Calculated properties

[v2-sregTM] FeAl (Pnma): magnetic moment = 1.00 μB per atom